Simulation summary

r²SCAN predicts that Li2Ge2O5 in Ccc2 has a ρ of 3.52 g/cm3, an energy relative to competing phases of 26 meV per atom and a cohesive energy E_c of 4.79 eV/atom.

r²SCAN gives Pt3Sc7 in P63mc a ρ of 6.91 g/cm3, an energy relative to competing phases of 69 meV per atom, a cohesive energy E_c of 5.40 eV/atom and a D(E_F) of 1.22 per eV per atom.

r²SCAN+U gives Fe5O6 in P-1 a ρ of 5.29 g/cm3 and an energy relative to competing phases of 69 meV per atom.

r²SCAN predicts that HgHf in P4/nmm has a ρ of 14.69 g/cm3, an energy relative to competing phases of 42 meV per atom, a cohesive energy E_c of 3.50 eV/atom and a D(E_F) of 0.69 per eV per atom.

When K2SnBr6 (phase not stated) is measured, the density is 3.78 g/cm³. r²SCAN+rVV10 predicts that monoclinic potassium hexabromostannate has a ρ of 3.90 g/cm3, an energy relative to competing phases of -69 meV per atom and a cohesive energy E_c of 2.94 eV/atom.

r²SCAN gives Ni2Sc2Si in Immm a ρ of 5.12 g/cm3, an energy relative to competing phases of 20 meV per atom, a cohesive energy E_c of 5.12 eV/atom and a D(E_F) of 0.74 per eV per atom.

r²SCAN predicts that InMnY in Imma has a ρ of 6.32 g/cm3, an energy relative to competing phases of 40 meV per atom, a cohesive energy E_c of 3.62 eV/atom and a D(E_F) of 0.64 per eV per atom.

r²SCAN+rVV10 gives YLuN2 in P4/mmm a ρ of 8.73 g/cm3, an energy relative to competing phases of 18 meV per atom and a cohesive energy E_c of 6.71 eV/atom.

PBEsol gives VCu2TlO4 in P-421c a ρ of 5.83 g/cm3.

As measured, ZnFe2O4 (spinel, Fd-3m) has a density of 5.33 g/cm³ (X-ray density). r²SCAN gives ZFO in R3m a ρ of 5.40 g/cm3, an energy relative to competing phases of 32 meV per atom and a cohesive energy E_c of 4.81 eV/atom.

r²SCAN predicts that NaHfI5 in Cmmm has a ρ of 3.82 g/cm3, an energy relative to competing phases of 174 meV per atom and a cohesive energy E_c of 2.97 eV/atom.

r²SCAN gives LuOHF2 in Pnma a ρ of 7.41 g/cm3, an energy relative to competing phases of 84 meV per atom and a cohesive energy E_c of 5.49 eV/atom.

r²SCAN+U predicts that V4MnO5 in R-3m has a ρ of 5.51 g/cm3 and an energy relative to competing phases of 33 meV per atom.

PBE gives AuLiI4 in P21/c a ρ of 5.35 g/cm3, an energy relative to competing phases of 11 meV per atom and a cohesive energy E_c of 2.10 eV/atom.

r²SCAN+rVV10 gives LaOSe in Cmce a ρ of 6.24 g/cm3, an energy relative to competing phases of 25 meV per atom and a cohesive energy E_c of 6.13 eV/atom.

In experiments on Cs3Sb (phase not stated), the density is 4.54 g/cm³ (X-ray density). PBE predicts that caesium antimonide in P63/m has a ρ of 3.22 g/cm3, an energy relative to competing phases of 7 meV per atom, a cohesive energy E_c of 1.58 eV/atom and a D(E_F) of 0.24 per eV per atom.